Simulation summary

orthorhombic DyNiO3 in #62 by r²SCAN+U (remark: 4f levels left out) → computed band gap 0.00 eV
monoclinic CaBi2O5 in #15 by r²SCAN → energy above hull 93 meV/atom, cohesive energy 4.19 eV/atom, density 6.51 g/cm³, formation energy with spin-orbit coupling -1.469 eV/atom